Simulation summary

Formula, System, Functional, Remark, "Adsorption energy, negative when adsorption is favourable [eV]"
pyridine adsorbed on amorphous HfO2 with 6.7 OH per nm², "coverage 0.84 per nm², intact", HSE06-D3//r2SCAN+rVV10, "not checked against measurements; one small patch, and a learned potential made the glass", -1.48
"C2H6 adsorbed on Si0.5Ge0.5(100)-(2×1), with one H on each dimer atom", "coverage 0.82 per nm², intact", HSE06-D3//r2SCAN+rVV10, not checked against measurements; one random arrangement of the alloy, -0.25